Computed values

When intermetallic NbRu5Al4 in No. 123 is calculated with SevenNet-l3i5 (machine-learned potential), the mean atomic volume is 14.2 A^3/atom.